## tetragonal Pt2Ni3Al5 intermetallic [P4/mmm], (110) surface plane, 4.2 Å film
optPBE-vdW results
work function: 4.98 eV

## rhombohedral cesium hexafluorobromate(11-20) slab [R-3m], 11.5 Å film
DFT-HSE06 results
calculated smallest direct gap: 4.854 eV

## orthorhombic V3W intermetallic [Cmcm], (001) surface plane, 8.5 Å film
DFT (LDA) results
remark: doubtful
near-Fermi-level density of states (DOS, window half-width ≈ 0.2 eV): 1.351 states/eV per atom

## tetragonal calcium ruthenium arsenide CaRu2As2 [I4/mmm], Sn substitutional on As, 1 in 10
mBEEF results
near-Fermi-level density of states (DOS, window half-width ≈ 0.4 eV): 0.348 states/eV per atom

## LiTbSe2 [R-3m], (11-20) surface, 4.0 Å film
DFT-HSE06 results
net magnetic moment μ: 1.50 μB/atom

## orthorhombic CaY2Au2CuIn3(110) slab [Amm2], 7.1 Å film
DFT-HSE06 results
calculated energy gap: 0.00 eV

## tetragonal Hg2GeSe4 [I-4]
DFT-HSE06 results
calculated largest spacing between adjacent energy levels near the Fermi level: 1.289 eV
calculated highest occupied to lowest unoccupied eigenvalue gap: 1.289 eV
measured: band gap 1.17 eV (low-temperature tetragonal)

## Pd5Au [C2/m], (010) surface, 8.3 Å film
DFT-HSE06 results
work function: 4.61 eV

## Ag4TeSe5 [I4/m], (110) surface, 6.2 Å film
DFT-r2SCAN results
work function: 5.34 eV

## scandium nickel aluminum silicide Sc3NiAl3Si2, (10-10)-oriented film, about 11 Å thick (on the ordered crystal's own axes), with Ti for the outermost Sc
DFT-HSE06 results
near-Fermi-level density of states (DOS, window half-width ≈ 0.2 eV): 0.371 states/eV per atom

## monoclinic La2Ti2SiO9 [C2/m], Ca substitutional on La (19-fold site), 1 in 4
DFT-HSE06 results
remark: doubtful: it includes the strain energy of another functional's geometry
substitution energy: 4.38 eV

## triclinic Hf5ZrC3O2 [P1]
DFT-r2SCAN results
mean interatomic distance between hafnium and its 5 nearest neighbouring atoms: 2.283 Å